Calculations on Pd3InCu2 [P-3m1] with r2SCAN meta-GGA yield an electrical resistivity at 300 K of 8.9 μΩ cm. Calculations on Ru2LaSiAs [I4mm, No. 107] with DFT (PBEsol) yield an electrical resistivity at 300 K of 21.3 μΩ cm. Calculations on AgPt2Hf [I4/mmm, No. 139] with r2SCAN meta-GGA yield an electrical resistivity at 300 K of 8.4 μΩ cm. With r2SCAN meta-GGA, we obtain for Al6CuAg2 [P-3m1, No. 164] an electrical resistivity at 300 K of 6.6 μΩ cm.